* a-SiO2 with a surface OH coverage of 4.1 per nm², Mo(CO)6 adsorbed on a full inhibitor layer of octylphosphonic acid (bound by OctPO3H2 + OH* → PC8H18O3* + H2O; 4.1 per nm²), 1.45 nm² cell, gas at 10 Pa: transition-state theory on ωB97M-V//r2SCAN+rVV10 (remark: not checked against measurements; one patch of a glass that a learned potential made; the slab has a lower form; with estimated vibrations) log10 of the equilibrium fractional coverage by the intact molecule at 250 °C, ignoring reactions -8.0
* Ru(0001) (clean surface), dicobalt hexacarbonyl tert-butylacetylene adsorbed on a full inhibitor layer of aniline (bound by aniline → C6H6N* + ½ H2; 1.9 per nm²), less one molecule per cell,, 1.57 nm² cell, gas at 10 Pa: transition-state theory on r2SCAN+rVV10 (remark: not checked against measurements; with estimated vibrations) log10 of the equilibrium fractional coverage by the intact molecule at 250 °C, ignoring reactions 0.0
* bare Cu(111), (tert-butylimido)tris(dimethylamido)tantalum adsorbed, 1.48 nm² cell, gas at 10 Pa: transition-state theory on rev-vdW-DF2//r2SCAN+rVV10 (remark: this method missed its lab check on desorption) log10 of the equilibrium fractional coverage by the intact molecule at 250 °C, ignoring reactions -5.9
* a-HfO2 with a surface OH coverage of 6.7 per nm², H2O adsorbed on a full inhibitor layer of pivalic acid (bound by tBuCOOH + OH* → C5H9O2* + H2O; 3.3 per nm²), 1.19 nm² cell, gas at 10 Pa: transition-state theory on ωB97M-V//r2SCAN+rVV10 (remark: r2SCAN+rVV10 missed its lab check on layers' densities and losses; includes a rearrangement of the surface; one patch of a glass that a learned potential made) log10 of the equilibrium fractional coverage by the intact molecule at 250 °C, ignoring reactions -3.9
* bare (100) face of TiN, (cyclopentadienyl)tris(dimethylamido)zirconium adsorbed on a full inhibitor layer of butanethiol (bound by BuSH → C4H9S* + ½ H2; 5.6 per nm²), less one molecule per cell,, 1.78 nm² cell, gas at 10 Pa: transition-state theory on optB88-vdW//r2SCAN+rVV10 (remark: not checked against measurements; its electronic state is in doubt; the reference layer relaxed to a lower form; with estimated vibrations) log10 of the equilibrium fractional coverage by the intact molecule at 250 °C, ignoring reactions -7.8
* W(110) (clean surface), H2 adsorbed on a full inhibitor layer of C6H6 (bound by C6H6 → C6H5* + ½ H2; 2.7 per nm²), 1.48 nm² cell, gas at 10 Pa: transition-state theory on rev-vdW-DF2//r2SCAN+rVV10 (remark: r2SCAN+rVV10 missed its lab check on layers' densities and losses) log10 of the equilibrium fractional coverage by the intact molecule at 250 °C, ignoring reactions -7.9
* (2×1)-O/Mo(110) with 1/2 ML of O at 3-fold sites, bis(ethylcyclopentadienyl)ruthenium adsorbed on a full inhibitor layer of aniline (bound by aniline → C6H6N* + ½ H2; 3.9 per nm²), 1.82 nm² cell, gas at 10 Pa: transition-state theory on rev-vdW-DF2//r2SCAN+rVV10 (remark: not checked against measurements; with estimated vibrations) log10 of the equilibrium fractional coverage by the intact molecule at 250 °C, ignoring reactions -9.4